DFT results

Me-amd* + N2H4* → HMe-amd* + NH2NH* on the Ru(0001) surface, HMe-amd: N,N'-dimethylacetamidine, Me-amd: N,N'-dimethylacetamidinate; optB88-vdW//rev-vdW-DF2 (remark: not checked against measurements); reaction energy E_rxn, non-interacting separate adsorbates: -0.33 eV